First-principles data

DFT (r2SCAN) predicts that an O atom (bonded to 2 In and 2 Ga; 3.74 Å from the defect) at an O vacancy (charge 0; the missing O was bonded to 2 In, 1 Ga and 1 Zn; nearest metals In at 1.9 Å, Zn at 2.0 Å, Ga at 2.0 Å, In at 2.1 Å and Zn at 3.3 Å) in a-InGaZnO4 (remark: not checked against measurements; a learned potential made the glass; with the core hole its sign may differ) has an initial-state O 1s binding-energy shift (relative to its element's mean in the defect-free film) of 0.33 eV and an initial-state O 1s binding-energy shift (relative to the same atom without the defect) of -0.21 eV.